| compound | space group | functional | remark | bulk modulus [GPa] |
|---|---|---|---|---|
| TaPt | P4/mmm | BEEF-vdW | - | 238 |
| ScCuIn | #216 | DFT (PBEsol) | - | 84 |
| Li2ReBr6 | R-3 | rVV10 | not the ground state | 20 |
| TaNi2Cu | I-4m2 | SevenNet-l3i5 (machine-learned potential) | - | 192 |